fluorinated monoclinic HfO2(-111), with 18.3 F per nm², reaction Hf(CF3COO)* + F* + CF3COOH(g) → Hf(CF3COO)2* + HF(g) at a top Hf atom (originally bonded to 6 F; already out on the surface, 6.3 Å from its lattice site), in a rebuilt form of the surface, 1.31 nm² cell by r2SCAN+rVV10 (remark: not checked against measurements; the surface has many rebuilt forms, and lower ones may exist; the surface is metastable, as it has a lower form) => reaction energy ΔE for taking up the ligand -0.45 eV
(10-14) MnCl<sub>2</sub>, reaction Mn(C2H5)* + Cl* + C2H6(g) → Mn(C2H5)2* + HCl(g) at a top Mn atom (originally bonded to 5 Cl), cell area 1.58 nm² by RPBE//r2SCAN+rVV10 (remark: not checked against measurements; a state may be metastable) => reaction energy ΔE for taking up the ligand 2.74 eV
clean Y<sub>2</sub>O<sub>3</sub>(111), bixbyite (D5_3) structure, reaction Y(dmae)2* + Hdmae(g) → Y(dmae)3* + H* (on O) (dmae = 2-dimethylaminoethoxide) at a top Y atom (originally bonded to 5 O), cell area 1.94 nm² by rev-vdW-DF2//r2SCAN+rVV10 (remark: not checked against measurements; a state may be metastable) => reaction energy ΔE for taking up the ligand -1.69 eV
(110) CuCl, reaction Cu* + Cl* + Hdmae(g) → Cu(dmae)* + HCl(g) (dmae = 2-dimethylaminoethoxide) at a top Cu atom (originally bonded to 3 Cl), cell area 1.60 nm² by ωB97M-V//r2SCAN+rVV10 (remark: not checked against measurements; the whole slab distorted, so it may not be the real surface) => reaction energy ΔE for taking up the ligand 0.38 eV
(10-14) FeCl<sub>2</sub>, reaction Fe* + en(g) → Fe(en)* (en = ethylenediamine) at a top Fe atom (originally bonded to 5 Cl), cell area 1.50 nm² by HSE06-D3(BJ)//r2SCAN+rVV10 (remark: not checked against measurements) => reaction energy ΔE for taking up the ligand -1.77 eV
amorphous ZrF4, reaction Zr* + F* + Zn(C2H5)2(g) → Zr(C2H5)* + ZnF(C2H5)(g) at a top Zr atom (originally bonded to 6 F), 1.39 nm² cell by rev-vdW-DF2//r2SCAN+rVV10 (remark: not checked against measurements; one site of one small amorphous model) => reaction energy ΔE for taking up the ligand 0.97 eV
α-AlF<sub>3</sub>(01-12), six-coordinated site, reaction Al* + CO(g) → Al(CO)* at a top Al atom (originally bonded to 6 F), cell area 1.92 nm² by ωB97M-V//r2SCAN+rVV10 (remark: not checked against measurements; a state may be metastable) => reaction energy ΔE for taking up the ligand -0.27 eV
(10-14) MgCl<sub>2</sub>, reaction Mg(CNCH3)* + CNCH3(g) → Mg(CNCH3)2* at a top Mg atom (originally bonded to 5 Cl), cell area 1.56 nm² by HSE06-D3(BJ)//r2SCAN+rVV10 (remark: not checked against measurements; a state may be metastable) => reaction energy ΔE for taking up the ligand -0.52 eV
fivefold site on the (01-12) surface of GaF<sub>3</sub>, reaction Ga* + en(g) → Ga(en)* (en = ethylenediamine) at a top Ga atom (originally bonded to 5 F), cell area 2.01 nm² by RPBE//r2SCAN+rVV10 (remark: not checked against measurements) => reaction energy ΔE for taking up the ligand -1.65 eV
NiF2(110), reaction Ni(hfac)* + F* + Hhfac(g) → Ni(hfac)2* + HF(g) at a top Ni atom (originally bonded to 5 F), 1.20 nm² cell by rev-vdW-DF2//r2SCAN+rVV10 (remark: not checked against measurements; crowded by its periodic images) => reaction energy ΔE for taking up the ligand 0.50 eV
β-ZrF4(100) with one added ZrF4 unit, reaction ZrI3* + F* + SiI4(g) → ZrI4* + SiFI3(g) at the added Zr atom (originally bonded to 6 F), 1.54 nm² cell by r2SCAN+rVV10 (remark: not checked against measurements) => reaction energy ΔE for taking up the ligand 0.31 eV
(110) CuBr, reaction Cu* + PMe3(g) → Cu(PMe3)* at a top Cu atom (originally bonded to 3 Br), cell area 1.78 nm² by rev-vdW-DF2//r2SCAN+rVV10 (remark: not checked against measurements; the whole slab distorted, so it may not be the real surface) => reaction energy ΔE for taking up the ligand -1.36 eV